Computed values

compound; space group; functional; Debye-averaged speed of sound [km s⁻¹]; maximum sound velocity over all directions [km s⁻¹]; min. single-crystal sound speed (all directions) [km s⁻¹]; Zac (polycrystalline) [MRayl]; Cahill minimum thermal conductivity κ_min at 300 K [W/m·K]
Cd9 Hg9 S16 Te4 Zn2; No. 81; r2SCAN+rVV10; 1.76; 3.78; 1.16; 22.4; 0.41